{"compound": "InGaZnO₄ in a low-density amorphous state at 5.24 g/cm³", "system": "In atom (bonded to 5 O; 3.97 Å from the defect) at an O vacancy (charge +2; the missing O was bonded to 2 Ga and 1 Zn; nearest metals Zn at 2.3 Å, Ga at 2.5 Å, Ga at 2.7 Å, In at 3.3 Å and Ga at 3.8 Å)", "method": "r2SCAN", "remark": "such values missed their lab check, which had only other elements; a learned potential made the glass; includes a lasting rearrangement of the glass", "quadrupole coupling C_Q of ¹¹⁵In [MHz]": 159, "field-gradient asymmetry η": 0.42}